{"compound": "In3AlAs3Sb", "space_group": "Pmm2", "method": "r2SCAN", "lattice constant a [Å]": 4.336, "lattice constant b [Å]": 8.623, "lattice constant c [Å]": 6.117, "density [g/cm³]": 5.212, "mean distance to the nearest neighbour [Å]": 2.578}